According to rSCAN, Al1 As1 B2 N2 (#156) has a median optical transition energy of 7.718 eV. At the r2SCAN level, As1 Li2 S4 Tl1 (#121) (+1.5% biaxial strain parallel to (100), zero out-of-plane strain) shows a median optical transition energy of 5.909 eV, a ΔE vs. the undeformed cell of 1.913 meV atom⁻¹ and an average in-plane stress (σ_xx + σ_yy)/2 (tensile > 0) of 0.962 GPa. According to r2SCAN, cubic potassium niobium oxide has a median optical transition energy of 5.513 eV. At the N12 level, O3 Pd1 Te1 (#11) (-1% biaxial strain parallel to (001)) shows a median optical transition energy of 4.402 eV.